{"formula": "rearranged form of amorphous Si3N4 with NH2 and NH", "case": "one impact of a neutral 25 eV Ne atom, incident along the normal, aimed at a point 0.1 Å from the highest Si atom, on a line that passes 0.60 Å from H 0.7 Å above the top and 0.66 Å from N at the top, slab at 0 K", "xc": "RPBE molecular dynamics", "remark": "not checked against measurements; one trajectory, not a mean; a learned potential made the glass", "KE of reflected Ne [eV]": 2.61, "percentage of initial kinetic energy retained by the reflected neon [%]": 10.4}